First-principles data

Q: What does DFT (r2SCAN) give for AlTa$_{3}$ [Pm$\bar{3}$n, cubic]?
A: The average Bader volume per Ta atom is 18.6 Å³ and the average Bader volume per Al atom is 13.6 Å³.